A (11-20) slab of anti-CdCl2-type Cs2O (space group R-3m, No. 166) (4.1 Å film) was studied in DFT-LDA (remark: doubtful: it includes the strain energy of another functional's geometry), where its surface energy equals 0.2 J/m².

Within DFT (PBE), a (11-20) slab of Li2NbBiO6 (space group R-3, No. 148) (10.5 Å film) is found to have a surface energy of 0.8 J/m².

Within DFT-LDA, the (100) surface of NaN3 (space group C2/m) (8.9 Å film) (remark: doubtful: it includes the strain energy of another functional's geometry) is found to have a surface energy of 0.2 J/m².

Within DFT (PBEsol), a (010) slab of ordered HgS0.5Se0.5 (space group Cm, No. 8) (6.4 Å film) is found to have a surface energy of 0.2 J/m².

A (11-20) slab of Zn3GeO4 (space group R3m, No. 160) (6.8 Å film) was studied in PBEsol+D3(BJ) (remark: doubtful: it includes the strain energy of another functional's geometry), where its surface energy equals 1.0 J/m².

Within DFT (PBEsol), a (11-20) slab of WC-type NbN (8.8 Å film) (remark: doubtful: it includes the strain energy of another functional's geometry) is found to have a surface energy of 3.4 J/m².

Within MACE-MPA-0 (machine-learned potential), a (001) slab of Cd2As3I (space group C2/c, No. 15) (11.7 Å film) is found to have a surface energy of 0.4 J/m².

The (11-20) surface of Pb2SnSSe2 (space group P3m1) (8.6 Å film) was studied in PW91 (remark: doubtful: it includes the strain energy of another functional's geometry), where its surface energy equals 0.2 J/m².